First-principles data

At the the bands' velocities (r2SCAN, with PBEsol's spin-orbit correction) level, PtPd₄Li₅ (space group P6̄m2, hexagonal) (spin-orbit: if heavy) shows a ħω_p (r2SCAN, incl. any SOC correction) of 6.20 eV.
At the the bands' velocities (r2SCAN, with PBEsol's spin-orbit correction) level, TaZrB₄ (space group R3̄m, rhombohedral) shows a ħω_p (r2SCAN, incl. any SOC correction) of 3.62 eV.
At the the bands' velocities (r2SCAN, with PBEsol's spin-orbit correction) level, CaPtSi (space group P213) (spin-orbit: if heavy) shows a ħω_p (r2SCAN, incl. any SOC correction) of 2.73 eV.
At the the bands' velocities (r2SCAN, with PBEsol's spin-orbit correction) level, BiY₂Te (space group P6₃/mmc, hexagonal) (spin-orbit: if heavy) shows a ħω_p (r2SCAN, incl. any SOC correction) of 3.28 eV.
According to the bands' velocities (r2SCAN, with PBEsol's spin-orbit correction), Nb₂Ba₄RaO₉ (space group I4mm, tetragonal) (spin-orbit: if heavy) has a ħω_p (r2SCAN, incl. any SOC correction) of 2.72 eV.
According to the bands' velocities (r2SCAN, with PBEsol's spin-orbit correction), NbGeSb (space group P4/nmm, tetragonal) (spin-orbit: if heavy) has a ħω_p (r2SCAN, incl. any SOC correction) of 1.95 eV.
At the the bands' velocities (r2SCAN, with PBEsol's spin-orbit correction) level, Ru₂Ta₃ (space group P4/m, tetragonal) (spin-orbit: if heavy) shows a ħω_p (r2SCAN, incl. any SOC correction) of 3.53 eV.
At the the bands' velocities (r2SCAN, with PBEsol's spin-orbit correction) level, HfAu2 (space group P6222) (spin-orbit: if heavy) shows a ħω_p (r2SCAN, incl. any SOC correction) of 2.63 eV.
According to the bands' velocities (r2SCAN, with PBEsol's spin-orbit correction), W₄Ta₅B₂ (space group Cmmm, orthorhombic) (spin-orbit: if heavy) has a ħω_p (r2SCAN, incl. any SOC correction) of 5.30 eV.
According to the bands' velocities (r2SCAN, with PBEsol's spin-orbit correction), ZnHf₂Si₂As₂ (space group P4̄m2, tetragonal) (spin-orbit: if heavy) has a ħω_p (r2SCAN, incl. any SOC correction) of 3.42 eV.
At the the bands' velocities (r2SCAN, with PBEsol's spin-orbit correction) level, AlPd₄Hf (space group I4/mmm, tetragonal) (spin-orbit: if heavy) shows a ħω_p (r2SCAN, incl. any SOC correction) of 3.22 eV.
According to the bands' velocities (r2SCAN, with PBEsol's spin-orbit correction), Th₂YH₆ (space group P3̄m1, trigonal) (spin-orbit: if heavy) has a ħω_p (r2SCAN, incl. any SOC correction) of 3.33 eV.